We ran optB88-vdW//rev-vdW-DF2 on the step Si3H8* + Cl* -> SiH3SiH2SiH2* + HCl* on Si-terminated tetragonal MoSi2(112) at 8.1 Cl per nm² precoverage (A = 1.24 nm²) (remark: the same calculation in rev-vdW-DF2 missed its lab check on clean surfaces' barriers; the surface itself rearranges; the layer has a lower arrangement that the search missed; the barrier may be too high, as the path starts above the reactants' lowest state; the layer rearranges into a higher form than its reference, and a lower one may exist; may include a further rebuilding of the surface) and found that its activation barrier from the separately adsorbed reactants is 2.25 eV.

When a Ga atom (bonded to 4 O; 3.63 Å from the defect) at an O vacancy (charge 0; the missing O was bonded to 2 Ga; nearest metals Ga at 1.4 Å, Ga at 1.6 Å, Ga at 2.7 Å, Ga at 3.6 Å and Ga at 3.6 Å) in amorphous Ga2O3 is calculated with DFT (r2SCAN) (remark: not checked against measurements; a learned potential made the glass; with the core hole its sign may differ), the initial-state Ga 1s binding-energy shift (relative to its element's mean in the defect-free film) is 0.56 eV and the initial-state Ga 1s binding-energy shift (relative to the same atom without the defect) is 0.05 eV.

When vacancy-mediated migration of molybdenum in Ru1 Si1 [Pm-3m, #221] (substituting for Si, as a complex with a vacant Si site) is calculated with RPBE on r2SCAN geometries (remark: not checked against measurements; an upper bound; activation energies built on it missed their lab check), the migration barrier (in all three dimensions) is 2.86 eV and the top of the highest hop in which the guest moves (above the lowest guest-vacancy pair) is 2.08 eV.

When the gas-phase ion-pair formation e⁻ + ScCl2(NEt2) → ScCl(NEt2)⁺ + Cl⁻ + e⁻ is calculated with B2GP-PLYP-D3(BJ)//ωB97X-D3(BJ) (remark: not checked against measurements), the thermochemical threshold energy at 0 K is 7.54 eV.

We ran DFT (r2SCAN) on substitutional bismuth on the silicon site (Bi(Si)) in Ir1 Si1 [Pnma, #62] (remark: not checked against measurements) and found that its solution energy (against bulk Bi and bulk Si) is 2.89 eV.

We ran hybrid DFT (HSE06) on Ca on Al's site next to Ca on Al's site in wurtzite AlN [P63mc] (charge +1, spin 3/2, about C1 symmetry, nucleus: N with 3 Al at 1.90 to 1.94 Å and 1 Ca at 2.22 Å, 3.82 Å from the atom with the most spin) (remark: the ground state is unsure) and found that its principal ¹⁴N hyperfine value (smallest in size) is -4.25 MHz, its principal ¹⁴N hyperfine value (middle in size) is -4.27 MHz, its principal ¹⁴N hyperfine value (largest in size) is 31.6 MHz and its core-polarization part of the isotropic ¹⁴N hyperfine coupling is -11.8 MHz.

We ran DFT (r2SCAN) on Mg substituting for Ti at the (113) twin boundary in C54 TiSi2 (substituting on the most open Ti site, one solute atom per 0.72 nm², with a the shortest axis and c the longest) (remark: not checked against measurements) and found that its segregation energy from a substitutional site in bulk TiSi2 (negative if bound) is -0.95 eV.

When the elementary step cyclo[CH(O)CHCHCHCHCH]* → cyclo[CCHCHCH(O)CHCH]* + H* on the Ir(100) surface is calculated with rev-vdW-DF2, the C-H distance in the transition state (breaking bond) is 1.51 Å, the magnitude of the transition state's imaginary frequency (rigid slab) is 830 cm-1, the net Bader charge on the adsorbate in the transition state is -0.66 e and the zero-point correction to the forward barrier is -0.12 eV.

When a surface O atom (bonded to H and 2 La; accepting an H bond from O, donating an H bond to Cl; level with the adsorbate-free surface's top heavy atom) beside reacted SiHCl3 (split into Cl2HSi (on O) and Cl (on La)) on hexagonal La2O3(0001) hydroxylated to 10.0 OH groups/nm² (coverage 0.83 × 10¹⁴ cm⁻²) is calculated with PBEsol ΔSCF on r2SCAN+rVV10 geometries (remark: its lab check passed, but had no case like this; one of several forms of this termination; the surface is metastable, as it has a lower form; other products may be lower; a little less sure, as it converged slowly), the core-level O 1s binding energy (from the vacuum level of the adsorbate-free surface, calibrated to one measured line) is 534.58 eV.

We ran optB88-vdW//rev-vdW-DF2 on HfI4(g) + 5 SiHCl3(g) → HfSi(s) + 4 SiCl3I(g) + H2(g) + 3 HCl(g) (remark: this method missed its lab check, putting depositions too far uphill) and found that its electronic reaction energy is 3.70 eV, its reaction free energy with each gas at 1 bar (200 °C) is 2.61 eV, its reaction free energy with each gas at 1 bar (300 °C) is 2.41 eV and its reaction free energy with each gas at 1 bar (400 °C) is 2.20 eV.

When a C atom (bonded to 3 H and Si; C-Si 1.84 Å) of intact adsorbed SiMe3(OEt) on dehydrated a-SiO2 surface carrying free OH groups (1.4 per nm²) alongside strained, exposed Si atoms (coverage 0.69 × 10¹⁴ cm⁻²) is calculated with HSE06 ΔSCF on r2SCAN+rVV10 geometries (remark: not checked against measurements; one small patch, and a learned potential made the glass; the surface is metastable, as it has a lower form), the core-level C 1s binding-energy shift (relative to C bonded to 3 H and Si in gaseous SiMe3(OEt), 1.86 Å from its heavy neighbour) is 0.20 eV.

We ran r2SCAN+rVV10 on the ligand transfer F* + HI → I* + HF, which hands I to a top La atom (originally bonded to 9 F) on LaF3(0001) slab (cell area 1.33 nm²) (remark: this method missed its lab check on barriers; a higher saddle may lie on the way; a lower path may exist; a more strongly bound state lies off this path; other bonds change too; the saddle may be that of another motion) and found that its overall barrier (largest rise from any state to a later one, desorption included) is 0.56 eV.

When a short-circuited TiN(111)/Hf0.5Zr0.5O2(001)/TiN(111) capacitor with a polar Pca2_1 film and Ti-terminated electrodes (8 cation planes thick, ordered alloy, rock-salt TiN strained to fit the film, abrupt single-domain model, polarization counted from cubic fluorite, with La in place of all the outermost cations and 1/2 O removed for each outermost cation at its top interface, polarized toward the top interface) is calculated with PBEsol on r2SCAN+rVV10 geometries (remark: not checked against measurements; sensitive to spin; the reference film became distorted at an interface), the shift of the top interface's electron barrier from the stoichiometric interface's is 0.54 eV.

When vacancy-mediated migration of tantalum in C1 Mo2 [Pbcn, #60] (replacing molybdenum, paired with a molybdenum vacancy, axes a < c < b, rich limits from the pure elements or spontaneous vacancy formation, competing compounds not considered) is calculated with optB86b-vdW on r2SCAN geometries (remark: the same calculation in r2SCAN missed its lab check; diffusion in real samples may be far faster), the activation energy of diffusion with equilibrium vacancies (Mo-rich) is 5.36 eV and the activation energy of diffusion with equilibrium vacancies (C-rich) is 5.08 eV.

We ran ωB97X-D3(BJ) on the product complex of the gas-phase abstraction Ni(tmeda)Cl2 + Cl → Ni(CH3N(CH2)CH2CH2N(CH3)CH3)Cl2 + HCl (doublet; tmeda: tetramethylethylenediamine) (remark: spin-contaminated) and found that its C-H distance (bond that the reaction breaks) is 3.29 Å, its C-H Mayer bond order (bond that the reaction breaks) is 0.00, its Cl-H distance (bond that the reaction forms) is 1.32 Å and its Cl-H Mayer bond order (bond that the reaction forms) is 0.87.

When the reaction HCl* → Cl* + H* on Ni-terminated δ-Ni2Si(100) (axes b < a < c) precovered with 5.7 Cl per nm² (A = 1.05 nm²) is calculated with optB88-vdW//rev-vdW-DF2 (remark: not checked against measurements; an adsorbed state may be short-lived), the reaction energy (each species adsorbed separately) is -0.43 eV.

When H3PO4-mediated Ge–Se bond scission in the GeSe model cluster GeH2(OH)-SeGeH3 in water (explicit solvation by 3 extra waters, 1 molar etchant, direct channel, not via an adduct) is calculated with ωB97M-V/SMD//B3LYP-D4 (remark: this method missed its lab check; rough, as its top isn't a saddle), the gas-phase electronic part of the Gibbs energy barrier at 25 °C is 9.4 kJ/mol, the continuum solvation part of the Gibbs energy barrier at 25 °C is 12.3 kJ/mol, the zero-point part of the Gibbs energy barrier at 25 °C is 2.9 kJ/mol, the thermal enthalpy part of the Gibbs energy barrier at 25 °C is -2.5 kJ/mol and the entropic (-TΔS) part of the Gibbs energy barrier at 25 °C is 59.2 kJ/mol.

We ran r2SCAN+rVV10 on an adsorbed Ir monomer at a type-B step (triangular microfacet) on Os(0001) and found that its distance to the nearest Os atom (at the step's foot) is 2.51 Å, its Bader charge (at the step's foot) is -0.35 e and its magnitude of its Hirshfeld spin moment (at the step's foot) is 0.00 μB.

We ran optB88-vdW//rev-vdW-DF2 on cleavage of hydrogen from surface-bound NH3, with NH2 and H both staying adsorbed, on Ni2Al3(10-11) terminated by aluminum (remark: the same calculation in rev-vdW-DF2 missed its lab check) and found that its activation barrier from the adsorbed reactant is 0.79 eV and its energy of the transition state relative to the gas-phase reactant is -0.33 eV.

When Al on Hf's site next to Ti on Hf's site in HfZrO4 [Pc] (polar orthorhombic phase, Hf and Zr in alternate (001) planes, charge -2, spin 1/2, about C1 symmetry, nucleus: Zr with 7 O at 2.05 to 2.24 Å, 3.39 Å from the atom with the most spin) is calculated with DD-PBE0 on HSE06 geometries (remark: hardly checked against measurements for such a metal; the isotropic part lacks core polarization), the axial ⁹¹Zr hyperfine coupling b (A∥ = a + 2b) is 0.34 MHz.

When one H2O molecule on free-standing graphene with a V_2 defect whose 4 edge carbons are exchanged for N is calculated with RPBE-D3(0) on r2SCAN+rVV10 geometries (remark: r2SCAN+rVV10 missed its lab check on the few such cases measured; one such state, which may not be the lowest), the energy relative to the free gas (dissociated and chemisorbed) is 0.060 eV.

We ran harmonic transition-state theory on rev-vdW-DF2 on the reaction Al(CH3)3* → Al(CH3)2* + CH3* on Al-terminated θ-CuAl2(001) precovered with 3.8 (Cp) per nm² (A = 1.83 nm²) (remark: this method missed its lab check on clean surfaces' barriers; the surface itself rearranges; an adsorbed state may be short-lived; the barrier may be far too high, as the path may not begin at the reactant's lowest pose; the layer rearranges into a higher form than its reference, and a lower one may exist; the search may have missed a lower arrangement of the layer) and found that its log10 of the backward rate constant in s⁻¹ (300 °C, per site at unit coverages) is 8.5.

When one H2 molecule in non-crystalline CaMgSi2O6 (most stable site in a single supercell, center 2.4 Å from the nearest unperturbed host atom, shortest guest–host distance d(H–O) = 2.18 Å) is calculated with rev-vdW-DF2 on r2SCAN+rVV10 geometries (remark: not checked against measurements; a learned potential made the glass), the solution energy (from the free gas, negative if bound) is 0.08 eV.

We ran hybrid DFT (HSE06) on substitutional manganese on the titanium site (Mn(Ti)) in antiferrodistortive SrTiO3 (charge 0, spin 3/2, about C1 symmetry, nucleus: O with 1 Mn at 1.86 Å, 1 Ti at 2.07 Å and 4 Sr at 2.68 to 2.76 Å, 1.86 Å from the atom with the most spin, mean of 2 alike) (remark: some of the distortion may be the host's own; its structure isn't quite that of the measured centre) and found that its isotropic ¹⁷O hyperfine coupling a is 0.07 MHz, its axial ¹⁷O hyperfine coupling b (A∥ = a + 2b) is 4.47 MHz, its quadrupole coupling eQVzz/h of ¹⁷O is -5.29 MHz, its field-gradient asymmetry η is 0.01, its net spin on the atom (in its Voronoi cell) is 0.023 electrons and its net p spin on the atom (in its PAW sphere) is 0.007 electrons.

We ran DD-PBE0 on HSE06 geometries on Lu on Hf's site next to Si on Hf's site in monoclinic HfO2 [P21/c] (charge 0, spin 1/2, about C1 symmetry, nucleus: O with 3 Hf at 2.11 to 2.16 Å and 1 O at 2.12 Å, with the most spin) (remark: a lower, rearranged state exists) and found that its isotropic ¹⁷O hyperfine coupling a is -72.7 MHz, its axial ¹⁷O hyperfine coupling b (A∥ = a + 2b) is -79.4 MHz, its quadrupole coupling eQVzz/h of ¹⁷O is -6.73 MHz and its net spin on the atom (in its Voronoi cell) is 0.482 electrons.

We ran DFT (r2SCAN) on substitutional ruthenium on the aluminum site (Ru(Al)) in Al1 Ir1 [Pm-3m, #221] and found that its Bader charge of Ru is -0.01 e, its magnetic moment of Ru is 0.35 μB, its relaxation volume is 3.1 Å³, its shortest Ru-Ir distance is 2.65 Å and its shortest Ru-Al distance is 2.94 Å.

When Mn at the Σ7(321)[-111] symmetric tilt GB in fcc Cu (substitutional at Cu site, 4.18 solute atoms/nm²) is calculated with DFT (r2SCAN) (remark: the solute changed the boundary's structure), the shortest Mn-Cu distance is 2.57 Å, the Bader charge of the Mn solute is 0.80 e, the expansion normal to the boundary, relative to the clean one is 0.08 Å and the magnetic moment of the Mn solute is 4.12 μB.

When the etch step (*N)(*O)2Si(NH2) + HF(g) → (*N)(*O)2SiF + NH3(g) (HF replacing NH2) on a-Si2N2O with coverages of 1.7 nm⁻² for NH2, 3.4 nm⁻² for OH and 3.4 nm⁻² for NH (cleavage of the 1.71 Å bond of the Si initially coordinated by O at 1.63 and 1.64 Å and N at 1.71 and 1.72 Å, cell area 1.18 nm²) is calculated with rev-vdW-DF2//r2SCAN+rVV10 (remark: r2SCAN+rVV10 missed its lab check on barriers; its edge-sharing tetrahedra may be unusually reactive; one patch of a glass that a learned potential made; one site of one small amorphous model; the surface is metastable, as it has a lower form), the activation barrier (from the adsorbed state) is 0.56 eV, the transition-state energy (relative to the separated reactants) is -0.38 eV and the reverse barrier (from the adsorbed products) is 0.97 eV.

We ran CCSD(T)//ωB97X-D3(BJ) on the gas-phase formation of MoH4Cl and AlH2Cl from MoH3Cl2 and AlH3 via ligand exchange (remark: not checked against measurements) and found that its reaction enthalpy at 298 K is -5.9 kJ/mol.

We ran DFT (r2SCAN) on substitutional Sc_Hf in a Mo(110)/m-HfO2(010)/Mo(110) stack with 5.6 excess O atoms per nm² (distance to the outermost electrode plane 3.2 Å, interface 1, in HfO2 (monoclinic), coordination 7 O, sheet density 9.4×10¹³ cm⁻²) (remark: one site in one model; another form of the defect shifts it differently; only its sign was checked against measurements) and found that its shift of the electron barrier (positive if the effective work function rises) is 0.20 eV.

When the reaction Ni(PF3)4* → Ni(PF3)3* + PF3* on Si-terminated NiSi2(111) is calculated with harmonic transition-state theory on rev-vdW-DF2 (remark: this method missed its lab check on barriers; only an estimate, as no saddle converged), the log10 of the reaction probability per collision from the gas (300 °C) is -11.5.

When the reaction Ru(Me-amd)2* → Ru(Me-amd)* + Me-amd* on Al/Ru-terminated RuAl(110) (Me-amd: N,N'-dimethylacetamidinate) is calculated with harmonic transition-state theory on rev-vdW-DF2 (remark: this method missed its lab check on barriers; the barrier may be far too high, as the path may not begin at the reactant's lowest pose), the log10 of the forward rate constant in s⁻¹ (200 °C) is -5.9, the log10 of the forward rate constant in s⁻¹ (300 °C) is -2.5, the log10 of the forward rate constant in s⁻¹ (400 °C) is 0.0 and the log10 of the backward rate constant in s⁻¹ (300 °C, per site at unit coverages) is -1.5.